DFT results

Calculations on the vacancy-nitrogen pair (V_{S}–N_{S}) in 2H-tungsten disulfide (2H polytype, at the measured lattice, charge +1, C3v symmetry) with DFT (PBEsol) yield an interatomic distance d_N–W from the defect N, averaged over 3 adjacent W atoms of 1.943 Å.

Calculations on the phosphorus-nitrogen pair (P_{Se}–N_{Se}) in 2H-tungsten diselenide in P63/mmc, #194 (2H polytype, at the measured lattice, charge 0, C1 symmetry) with RPBE yield an interatomic distance d_N–W from the defect N, averaged over 3 adjacent W atoms of 2.009 Å and an interatomic distance d_P–W from the defect P, averaged over 3 adjacent W atoms of 2.428 Å.